DFT results

## InGaZnO4 quenched into the amorphous state at 3 K ps⁻¹, Zn atom (bonded to 4 O; 2.08 Å from the defect) at an O vacancy holding one H (charge +1; as H on metal; the missing O was bonded to 2 In and 1 Zn; nearest metals Zn at 2.1 Å, In at 2.1 Å, In at 2.1 Å, Ga at 3.0 Å and Zn at 3.5 Å)
r2SCAN meta-GGA results
remark: such values missed their lab check; a learned potential made the glass
⁶⁷Zn quadrupolar coupling constant C_Q: 27.5 MHz
EFG asymmetry parameter η: 0.76